## pristine iridium (111) substrate, surface Ir atom (bonded to 9 Ir, and to I of the adsorbate; 0.1 Å above the adsorbate-free surface's top heavy atom) beside intact adsorbed HI, 0.98 nm⁻² coverage
RPBE ΔSCF on r²SCAN+rVV10 geometries results
remark: its lab check passed, but had no case like this; at best metastable, as a reacted form is lower
Ir 4f7/2 core-level binding energy relative to E_F (calibrated against one experimental peak): 60.57 eV
Ir 4f7/2 binding energy shift relative to the substrate peak: -0.24 eV